Simulation summary

Within r2SCAN+rVV10, Ir(111) with Ge in a quarter of its top layer (remark: the added element's arrangement is assumed) is found to have a d-band centre of top-layer Ir relative to the Fermi level of -2.08 eV.